Q: What does r²SCAN ΔSCF on r²SCAN+rVV10 geometries give for an I atom (in I3Si; bonded to Si, and to Hf of the surface; one of 2 alike) of reacted SiI4 (split into I3Si (on Hf and O) and I (on Hf)) on bare monoclinic HfO2(-111) (coverage 0.76 per nm²) (remark: not checked against measurements; other products may be lower)?
A: The I 3d5/2 BE shift (reference: I attached to Si in SiI₄ vapor) is -0.55 eV, the initial-state contribution to the I 3d5/2 core-level shift relative to I bonded to Si in gas-phase SiI₄ is 0.44 eV and the final-state term of ΔBE(I 3d5/2) vs. gas-phase SiI₄ (reference I bonded to Si) is -0.99 eV.